YLu3Sb2Te2 in Cm by SevenNet-0 (machine-learned potential) -> volume 28.4 Å³ per atom
AuSi2P3 in Imm2 by DFT (PBEsol) -> volume 18.9 Å³ per atom
RuIr2CuAl4 in P4mm by PET-OMat-S (machine-learned potential) -> volume 13.5 Å³ per atom
Ca2SnO4 (dicalcium stannate) in Pbam by HSE06+BSE -> refractive index at 589 nm with excitons 2.028